First-principles data

compound & case & method & remark & result \\
\hline
CCHCHC(CC)CC adsorbed on Ru(10-11) & - & optB88-vdW//rev-vdW-DF2 & the same calculation in rev-vdW-DF2 missed its lab check & ΔE_form (ref. CH4(g) and H2(g)) 8.59 eV \\
cleavage of fluorine from surface-bound SiHF, with SiH and F both staying adsorbed, on Mo5Si3(110) terminated by silicon & - & optB88-vdW//rev-vdW-DF2 & not checked against measurements & reaction energy at infinite separation of the adsorbed species 0.33 eV \\
InGaZnO4 in the amorphous state & O atom (of a hydroxyl; neighbours Ga at 1.92 Å (which has 4 O), Zn at 2.16 Å (5 O); H at 0.975 Å; 0.97 Å from the defect) at interstitial H (charge +1; as a hydroxyl; nearest metals Ga at 2.3 Å, Zn at 2.4 Å, Zn at 2.6 Å, In at 2.8 Å and In at 2.8 Å) & r2SCAN ΔSCF & a learned potential made the glass; includes a lasting rearrangement of the glass; without the cell's charged background, about 0.2 eV higher per unit of positive charge & O 1s core-level binding energy shift relative to the O average in the defect-free film 1.11 eV \\
organosilicate glass (SiCOH) with one methyl group to three Si (modelled as Si30C10O55H30) & reaction Si-CH3 + HCl → Si-Cl + CH4 of one molecule with one Si-CH3 bond, at the bond with the lowest transition state found & r2SCAN+rVV10 & barely checked against measurements; the glass is a bond-switching model; probably about 0.2 eV too low, to judge by coupled cluster on molecules & Ea (from the molecule's lowest state next to the bond) 1.95 eV \\
α-cristobalite SiO2(101) surface with 4.9 single silanol groups per nm² & C atom (in C3H7AlO; bonded to 3 H and C; one of 2 alike) of the adsorbed product of the step O-AlMe(OiPr)* + H → O-Al(OiPr)* + CH4 (earlier: AlMe2(OiPr) monomer binds at O-H and loses Me as CH4), coverage 0.61 per nm² & HSE06 ΔSCF on r2SCAN+rVV10 geometries & not checked against measurements; the product may have lower forms & C 1s core-level shift with respect to C bound to 3 H and one C in gas-phase dimethylaluminum isopropoxide (DMAI) -0.35 eV \\
gaseous YMe & name: methylyttrium & ωB97M-V//ωB97X-D3(BJ) & not checked against measurements & vertical ionisation energy (VIE) 6.18 eV; adiabatic ionisation energy 6.17 eV \\
removal of C2H4 from gaseous ZnCl2(C2H4) to leave ZnCl2 & - & CCSD(T)//ωB97X-D3(BJ) & not checked against measurements & BDE(0 K) 0.36 eV \\
Rh(acac) + HCl → RhH(acac)Cl (oxidative addition, gas phase) & acac: acetylacetonate & PW6B95-D3(BJ)//ωB97X-D3(BJ) & the same calculation in ωB97M-V missed its lab check on activation energies; a ground state's spin is unsure & ΔH‡ (298 K, triplet path, vs. separated reactants) -41.9 kJ mol⁻¹ \\
gas-phase DEA reaction e⁻ + LaBr → La + Br⁻ & - & ωB97M-V//ωB97X-D3(BJ) & not checked against measurements; includes a large, rough spin-orbit shift; a ground state's spin is unsure; spin-contaminated; an atom's spin-orbit lowering may be too small & thermodynamic threshold energy at 0 K 1.14 eV \\
α-AlF3(11-20) slab & reaction Al* + 3 F* + 2 Al(CH3)3(g) → Al vacancy + 3 AlF(CH3)2(g) at a top Al atom (originally bonded to 5 F), 1.39 nm² cell & r2SCAN+rVV10 & this method missed its lab check on which materials etch & net reaction energy per atom removed 3.74 eV \\
antiparallel SnS2 homobilayer switching from AbC AcB to AbC BaC stacking by interlayer sliding & at +4% biaxial strain, sites lettered from the bottom, anions in capitals & rev-vdW-DF2 & not checked against measurements & lattice constant (fixed at the monolayer value under this strain) 3.823 Å; change in the potential step ΔV = V(vacuum above) − V(vacuum below) -70.9 mV; 2D switchable OOP polarization (half the absolute change in dipole moment per area) 0.314 pC/m; 2D elastic tensor component C11 of one layer 50.8 N/m; 2D elastic tensor component C12 of one layer 10.3 N/m \\
gas-phase reaction SbH2(iBu) → SbH3 + Me2C=CH2 & - & PBE0-D3(BJ) & not checked against measurements & reaction enthalpy change, ΔH_rxn (298 K) 88.9 kJ mol⁻¹; ΔS_rxn at 298 K and 1 bar 147 J/(mol K) \\
gaseous B(OMe) & name: methoxoboron & ωB97X-D3(BJ) & - & Hirshfeld charge on B -0.03 e; Hirshfeld charge on the methoxy ligand 0.03 e \\
amorphous Ga-Zn oxide (Ga:Zn = 5:1) & O atom (neighbours Ga at 1.84 Å (which has 4 O), Ga at 1.89 Å (3 O), Ga at 1.91 Å (5 O); 3.19 Å from the defect) at an O vacancy (charge +1; the missing O was bonded to 1 Ga and 2 Zn; nearest metals Ga at 1.9 Å, Zn at 2.3 Å, Zn at 2.5 Å, Ga at 3.3 Å and Ga at 3.5 Å) & r²SCAN & a learned potential made the glass; this form is never the stable one in HSE06 & atomic s spin population ρs in the PAW sphere 0.007 electrons; l = 1 projected spin population in the atom's PAW augmentation sphere 0.043 electrons \\
amorphous In-Ga-Zn oxide (In:Ga:Zn = 3:1:2) & O atom (bonded to 2 In, 1 Ga and 1 Zn at 1.88 to 2.16 Å), defect-free, quenched sample 2 & HSE06 on r2SCAN geometries & such values missed their lab check; a learned potential made the glass & oxygen-17 quadrupolar coupling C_Q 3.04 MHz \\
gas-phase insertion pathway from ScCl3 + SiH2 to Sc(SiH2Cl)Cl2 & - & PBE0-D3(BJ)//ωB97X-D3(BJ) & the same calculation in ωB97M-V missed its lab check on transition metals' reaction enthalpies; the bond is only partly broken in the product & enthalpy change from reactants to products at 298 K -180.0 kJ mol⁻¹ \\